DFT results

MACE-MPA-0 (machine-learned potential) predicts that Ti3TaIn2 [P-3m1, #164] (remark: without LO-TO splitting) has a highest phonon wavenumber at q = 0 (without LO–TO splitting) of 213 1/cm. GGA-PBEsol gives HfTa5Mo4 [P4/mmm, #123] (remark: without LO-TO splitting) a highest phonon wavenumber at q = 0 (without LO–TO splitting) of 243 1/cm.